Simulation summary

Lu₆In₂O (space group Fm3̄m), fixed Y₆In₂O cell | DFT-r2SCAN | average nearest-neighbor distance: 2.631 angstrom | mean first-shell distance at the Lu site: 2.405 angstrom
AuPdSn (space group P4/nmm), fixed AuInSn cell | DFT-r2SCAN | average nearest-neighbor distance: 2.903 angstrom | average distance from the Pd site to its 8 nearest neighbors: 2.904 angstrom
CuScS₂ (space group I4̄2d), under +3.38% shear between [001] and [110] | DFT-r2SCAN | average nearest-neighbor distance: 2.350 angstrom | minimum first-shell distance around Cu: 2.317 angstrom | distance from Cu to its farthest first-shell neighbor: 2.329 angstrom
TaNb₃ (space group Cmcm), fixed TaW₃ cell | DFT-r2SCAN | average nearest-neighbor distance: 2.757 angstrom | average distance from the Nb site to its 8 nearest neighbors: 2.766 angstrom
Ti₃S₂Se₄ (space group P3̄m1), fixed Ge₃S₂Se₄ cell | r2SCAN+rVV10 | average nearest-neighbor distance: 2.518 angstrom | average distance from the Ti site to its 6 nearest neighbors: 2.518 angstrom
B₇NP₆ (space group I4̄m2), uniaxial [001] strain of -3.6%, laterally clamped | DFT-HSE06 | average nearest-neighbor distance: 1.874 angstrom | minimum first-shell distance around P: 1.904 angstrom | distance from P to its farthest first-shell neighbor: 1.913 angstrom
In₆GaAlAs₈ (space group R3m), fixed In₆GaAlP₈ cell | DFT-r2SCAN | average nearest-neighbor distance: 2.485 angstrom | average distance from the As site to its 4 nearest neighbors: 2.513 angstrom
Si (space group C2/m), +4.5% biaxial strain in the (001) plane, other dimensions held | DFT-r2SCAN | average nearest-neighbor distance: 2.386 angstrom | minimum first-shell distance around Si: 2.341 angstrom | distance from Si to its farthest first-shell neighbor: 2.489 angstrom
Gd₃ZrO (space group P4̄m2), uniaxial [001] strain of -4.5%, laterally clamped | DFT-PBEsol | average nearest-neighbor distance: 2.537 angstrom | minimum first-shell distance around O: 2.288 angstrom | distance from O to its farthest first-shell neighbor: 2.399 angstrom
K₂SnHfSe₄ (space group P2/m), under +3.38% shear between [100] and [010] | DFT-r2SCAN | average nearest-neighbor distance: 2.866 angstrom | minimum first-shell distance around Hf: 2.667 angstrom | distance from Hf to its farthest first-shell neighbor: 2.764 angstrom
CrAu₅ (space group Cmmm), -2.25% biaxial (001) strain at constant perpendicular cell length | DFT-r2SCAN | average nearest-neighbor distance: 2.819 angstrom | minimum first-shell distance around Cr: 2.822 angstrom | distance from Cr to its farthest first-shell neighbor: 2.863 angstrom
Zn2GaPN4 (space group I-4), +3% biaxial strain in the (001) plane, other dimensions held | DFT-HSE06 | average nearest-neighbor distance: 1.817 angstrom | minimum first-shell distance around Ga: 1.964 angstrom | distance from Ga to its farthest first-shell neighbor: 1.964 angstrom
CsBrF₂ (space group R3̄m), +1.5% biaxial (0001) strain at constant perpendicular cell length | DFT-r2SCAN | average nearest-neighbor distance: 2.246 angstrom | minimum first-shell distance around Br: 1.970 angstrom | distance from Br to its farthest first-shell neighbor: 1.970 angstrom
MnPd₂Pb (space group Fm3̄m), fixed MnPd₂Sn cell | DFT-r2SCAN | average nearest-neighbor distance: 2.767 angstrom | average distance from the Pb site to its 8 nearest neighbors: 2.767 angstrom
SnHfSi₂O₈ (space group C2/m), fixed SnGeSi₂O₈ cell | DFT-r2SCAN | average nearest-neighbor distance: 1.786 angstrom | average distance from the Hf site to its 6 nearest neighbors: 1.998 angstrom
K₂CoF₂Br₂ (space group C2/m), +2% biaxial (001) strain at constant perpendicular cell length | DFT-HSE06 | average nearest-neighbor distance: 2.363 angstrom | minimum first-shell distance around F: 1.929 angstrom | distance from F to its farthest first-shell neighbor: 1.929 angstrom
MgTe (space group R-3m), +1% biaxial strain in the (0001) plane, other dimensions held | r2SCAN+D3(BJ) | average nearest-neighbor distance: 2.797 angstrom | minimum first-shell distance around Mg: 2.797 angstrom | distance from Mg to its farthest first-shell neighbor: 2.879 angstrom
CaLaAgSe3 (space group P21/m), on the lattice of CaLaAgTe3 | DFT-r2SCAN | average nearest-neighbor distance: 2.928 angstrom | mean first-shell distance at the Se site: 3.079 angstrom
PdNiGe2 (space group Pmc21), on the lattice of CoNiGe2 | DFT-r2SCAN | average nearest-neighbor distance: 2.323 angstrom | average distance from the Pd site to its 10 nearest neighbors: 2.598 angstrom
CuCd₂InSe₄ (space group Cm), +2% biaxial (010) strain at constant perpendicular cell length | DFT-r2SCAN | average nearest-neighbor distance: 2.564 angstrom | minimum first-shell distance around Cd: 2.625 angstrom | distance from Cd to its farthest first-shell neighbor: 2.745 angstrom
orthorhombic tungsten phosphide, uniaxial [100] strain of +2%, laterally clamped | DFT-r2SCAN | average nearest-neighbor distance: 2.476 angstrom | minimum first-shell distance around P: 2.476 angstrom | distance from P to its farthest first-shell neighbor: 2.878 angstrom
Nb₃TiC₂N₂ (space group Pmm2), fixed Nb₃VC₂N₂ cell | DFT-r2SCAN | average nearest-neighbor distance: 2.157 angstrom | average distance from the Ti site to its 6 nearest neighbors: 2.175 angstrom
SiSn (space group P3m1), +2.4% biaxial strain in the (10-10) plane, other dimensions held | DFT-PBEsol | average nearest-neighbor distance: 2.590 angstrom | minimum first-shell distance around Si: 2.528 angstrom | distance from Si to its farthest first-shell neighbor: 2.660 angstrom
alpha-arsenic telluride, +2% biaxial (001) strain at constant perpendicular cell length | HSE06+D3 | average nearest-neighbor distance: 2.683 angstrom | minimum first-shell distance around Te: 2.620 angstrom | distance from Te to its farthest first-shell neighbor: 3.320 angstrom
γ′-tetranickel nitride, +2.4% biaxial (001) strain at constant perpendicular cell length | DFT-r2SCAN | average nearest-neighbor distance: 2.022 angstrom | minimum first-shell distance around Ni: 1.845 angstrom | distance from Ni to its farthest first-shell neighbor: 2.673 angstrom
In₃Al₂N₂As₃ (space group R3m), fixed In₃Al₂N₂P₃ cell | DFT-r2SCAN | average nearest-neighbor distance: 2.212 angstrom | average distance from the As site to its 4 nearest neighbors: 2.426 angstrom
CoIrGe₂ (space group Pmn2₁), uniaxial [010] strain of +2%, laterally clamped | DFT-r2SCAN | average nearest-neighbor distance: 2.414 angstrom | minimum first-shell distance around Ir: 2.421 angstrom | distance from Ir to its farthest first-shell neighbor: 3.092 angstrom
hawleyite (cadmium sulfide), +1% biaxial (110) strain at constant perpendicular cell length | DFT-r2SCAN | average nearest-neighbor distance: 2.563 angstrom | minimum first-shell distance around Cd: 2.563 angstrom | distance from Cd to its farthest first-shell neighbor: 2.566 angstrom
NaLiTeO₄ (space group I4̄), uniaxial [110] strain of +2.4%, laterally clamped | DFT-HSE06 | average nearest-neighbor distance: 1.920 angstrom | minimum first-shell distance around Te: 1.812 angstrom | distance from Te to its farthest first-shell neighbor: 1.813 angstrom
AuPd (space group P-6m2) | DFT-PBEsol | average nearest-neighbor distance: 2.802 angstrom | lattice parameter a: 2.802 angstrom | c-axis lattice parameter: 4.647 angstrom | average distance from the Au site to its 12 nearest neighbors: 2.817 angstrom
Zr₂TiGa (space group P4/mmm), fixed Zr₂TiSn cell | DFT-r2SCAN | average nearest-neighbor distance: 3.058 angstrom | average distance from the Ga site to its 12 nearest neighbors: 3.089 angstrom
Ba₃LaO₄ (space group C2/m), -4.5% biaxial (001) strain at constant perpendicular cell length | DFT-r2SCAN | average nearest-neighbor distance: 2.519 angstrom | minimum first-shell distance around La: 2.444 angstrom | distance from La to its farthest first-shell neighbor: 2.482 angstrom